Computed values

Q: What does r²SCAN give for a defect pair of a substitutional Ti impurity at the Zr site and a substitutional Mg impurity at the Zr site in monoclinic ZrO2 (q = 0) (remark: such values missed their lab check, which had only other elements)?
A: The initial-state Zr 3d binding-energy shift from the perfect crystal (one atom 3.8 Å from the defect's centre) is -0.11 eV and the initial-state Zr 3d binding-energy shift from the perfect crystal (one atom 4.9 Å from the defect's centre) is 0.20 eV.

Task: estimate the r²SCAN result for a defect pair of an O monovacancy and a substitutional Ta impurity at the Hf site in ordered Hf0.5Zr0.5O2 (Pc, monoclinic) (polar orthorhombic phase, alternating Hf/Zr (001) layers, charge state +3, O site coordinated by 2 Hf (2.13–2.25 Å) and 2 Zr (2.13–2.26 Å)) (remark: such values missed their lab check, which had only other elements).
Answer: initial-state Zr 3d binding-energy shift from the perfect crystal (one atom 2.9 Å from the defect's centre) 0.33 eV, initial-state Hf 4f binding-energy shift from the perfect crystal (one atom 3.1 Å from the defect's centre) 0.47 eV and initial-state Zr 3d binding-energy shift from the perfect crystal (one atom 3.1 Å from the defect's centre) 0.44 eV